Within HSE06+D3, Cl₆InLu [C2, no. 5] is found to have a ΔE relative to the C2/c configuration of 5.652 meV per atom.

ScTe₄Y [C2, no. 5] was studied in mBEEF (remark: doubtful: it includes the strain energy of another functional's geometry), where its ΔE relative to the C2/c configuration equals 3.710 meV per atom.

Within DFT-LDA, CsO₂Rb [Aem2, no. 39] (C2-ordered, unlike-pair fraction 50%) is found to have a ΔE relative to the C2/c configuration of 1.910 meV per atom.

Within DFT-LDA, NaSbTe₂ [Fdd2, no. 43] (remark: doubtful: it includes the strain energy of another functional's geometry) is found to have a ΔE relative to the C2/c configuration of -15.74 meV per atom.

Within OFR2, SbSe₄Te [C2/m, no. 12] (C2/m-ordered) (remark: doubtful: it includes the strain energy of another functional's geometry) is found to have a ΔE relative to the C2/c configuration of 0.724 meV per atom.

Pb3SSe2 [C2/m] (Immm order) was studied in PET-OMAD-S (machine-learned potential), where its ΔE relative to the C2/c configuration equals 0.011 meV per atom.

AgAu₂Pd₄ [C2, no. 5] (Imm2-ordered) was studied in DFT-LDA (remark: doubtful: it includes the strain energy of another functional's geometry), where its ΔE relative to the C2/c configuration equals 5.131 meV per atom.

Within r2SCANh, Pb₃S₂Te [C2/m, no. 12] (C2/m-ordered) (remark: doubtful: it includes the strain energy of another functional's geometry) is found to have a ΔE relative to the C2/c configuration of -8.419 meV per atom.